Simulation summary

MnFePtNi (Pmmm), at 4.5 GPa
functional: PET-OMat-S (machine-learned potential)
V/N: 11.7 A^3/atom

VCuTe2 (P21/m), spins parallel
functional: LDA
maximum site-projected spin moment: 1.662 μB

NaLiHgTe2 (I-4m2)
functional: r²SCAN
V/N: 29.4 A^3/atom

tetragonal MoRu<sub>2</sub>Ni (P4/mmm, No. 123), uniaxial [100] strain of +1.6%, laterally clamped
functional: r²SCAN
electronic density of states near the Fermi level (within about 0.2 eV): 0.632 states/eV per atom
⟨v<sub>F</sub>⟩: 4.781 10⁵ m/s
energy difference ΔE with respect to the unstrained lattice: 4.477 meV atom⁻¹
longitudinal stress in uniaxial tension (+) or compression (−): 6.977 GPa

trigonal PbTa<sub>2</sub>O<sub>6</sub> (P-31m, No. 162)
functional: r2SCAN0
calculated minimum direct energy gap: 5.558 eV

rhombohedral Ni<sub>2</sub>AgAl<sub>4</sub> (R-3m, No. 166)
functional: LDA
calculated bandgap: 0.00 eV

double perovskite Cs<sub>2</sub>KAgF<sub>6</sub>
functional: PBEsol
formation energy: -2.12 eV per atom

hexagonal V<sub>2</sub>MoSe<sub>6</sub> (P-6m2, No. 187), uniaxial strain ε = +1% along [11-20]
functional: r2SCAN+rVV10
unit-cell edge length a: 3.327 Å
lattice parameter c: 19.95 Å
theoretical density: 5.794 g/cm³
avg. NN distance r<sub>NN</sub>: 2.502 Å
shortest Se–neighbor distance in the first coordination shell: 2.488 Å
maximum first-shell Se–neighbour separation r<sub>max</sub>: 2.540 Å